{"formula": "B2SbP", "sg": "P-4m2, no. 115", "xc": "DFT-PBEsol", "lattice constant a [Å]": 3.432, "lattice parameter c [Å]": 4.920, "calculated density [g/cm^3]": 4.996, "average nearest-neighbor distance [Å]": 2.065}
{"formula": "Al3In2P5", "sg": "Imm2, no. 44", "xc": "DFT-PBEsol", "lattice constant a [Å]": 3.977, "length of lattice vector b [Å]": 19.92, "lattice parameter c [Å]": 5.620, "calculated density [g/cm^3]": 3.471, "average nearest-neighbor distance [Å]": 2.395, "minimum distance from P to its nearest neighbors [Å]": 2.355}
{"formula": "RbCuVN2", "sg": "P-4m2", "xc": "DFT-PBE", "lattice constant a [Å]": 3.560, "lattice parameter c [Å]": 6.517, "calculated density [g/cm^3]": 4.585, "average nearest-neighbor distance [Å]": 2.190}
{"formula": "Al2In4P3As3", "sg": "Cm, no. 8", "xc": "DFT-PBEsol", "lattice constant a [Å]": 18.00, "length of lattice vector b [Å]": 4.136, "lattice parameter c [Å]": 8.238, "calculated density [g/cm^3]": 4.622, "average nearest-neighbor distance [Å]": 2.492, "lattice parameter β (conventional cell) [°]": 103.2}